Calculated properties

bare W(110) surface, reaction Mo(MeCp)(CO)2(NO) → O* + C8H7MoNO2* (Mo(MeCp)(CO)2(NO) = dicarbonyl(methylcyclopentadienyl)(nitrosyl)molybdenum) at a full inhibitor layer of aniline (bound by aniline → C6H6N* + ½ H2; 2.0 per nm²), less one molecule per cell,, 1.48 nm² of surface per supercell; r2SCAN+rVV10; transition-state N–O distance (reacting atoms) 1.66 Å; transition-state N–W distance (reacting atoms) 2.10 Å; transition-state O–W distance (reacting atoms) 3.36 Å